With hybrid DFT (HSE06), we obtain for substitutional rhenium on the hafnium site in monoclinic HfO2 (μ_tot(q = -1) = 2 μB, μ_tot(q = -2) = 3 μB) (remark: a lower electronic state was found; one charge is never the lowest (negative U); the spin is unsure; such values missed their lab check) a lattice relaxation energy in charge state -1, starting from the relaxed structure of charge state -2 of 2.38 eV.